Simulation summary

Crystal & Symmetry & Method & Result \\
\hline
CaSnSb2 & P4/mmm & PBEsol & formation enthalpy -0.32 eV atom⁻¹ \\
K$_2$LiAlCl$_6$ & Fm-3m & time-dependent LDA & energy of the dominant peak in the electron energy-loss spectrum from time-dependent DFT 22.8 eV \\